Calculated properties

GGA-PBEsol gives NaBiS2 (Cmmm) an energy relative to the I41/amd ordering of -13.34 meV per atom.

PET-OMat-S (machine-learned potential) gives monoclinic Pb2STe (C2/m) an energy relative to the I41/amd ordering of -26.68 meV per atom.

GGA-PBEsol gives orthorhombic Cd2SSe (Cccm) (remark: doubtful: it relaxed to a cell whose proportions differ from the given one's by over 8%) an energy relative to the I41/amd ordering of -0.125 meV per atom.

HSEsol gives La2BiTe (Pmmm) (remark: doubtful: it includes the strain energy of another functional's geometry) an energy relative to the I41/amd ordering of 0.767 meV per atom.